Formula & Case & Theory & Remark & Cant angle of the chains from the surface normal [degrees] \\
\hline
clean Rh(111) & ordered monolayer of the sulfonic acid C4H10O3S (R-SO3H → RSO3* + ½ H2, R = butyl), coverage 4.02 molecules nm⁻², 1 per surface cell & rev-vdW-DF2 & this kind of calculation missed its lab check; such tilts were far too large & 44 \\
clean Pd(111) & ordered monolayer of the phosphonic acid C8H19O3P (R-PO(OH)2 → RPO3H* + ½ H2, R = octyl), coverage 5.09 molecules nm⁻², 1 per surface cell & rev-vdW-DF2 & this kind of calculation missed its lab check; r2SCAN+rVV10's magnetism here may be an artefact; such tilts were far too large & 32 \\
bare (10$\bar{1}$0)-oriented GaN surface & ordered monolayer of the amine C6H7N (R-NH2 → RNH2*, R = phenyl), coverage 3.04 molecules nm⁻², 1 per surface cell & rev-vdW-DF2 & this kind of calculation missed its lab check; such tilts were far too large; protons moved, so the layer isn't quite the equation's product & 61 \\
clean Al(111) & ordered monolayer of the carboxylic acid C19H38O2 (R-COOH → RCOO* + ½ H2, R = octadecyl), coverage 3.63 molecules nm⁻², 1 per surface cell & rev-vdW-DF2 & this kind of calculation missed its lab check; such tilts were far too large & 49 \\
clean Ni(111) & ordered monolayer of the alcohol C8H18O (R-OH → RO* + ½ H2, R = octyl), coverage 3.85 molecules nm⁻², 1 per surface cell & rev-vdW-DF2 & this kind of calculation missed its lab check; such tilts were far too large & 48 \\